Computed values

1. B3NP2 in P3m1, +1.5% uniaxial strain along [11-20]: HSE06@PBE calculated E_gap 1.3 eV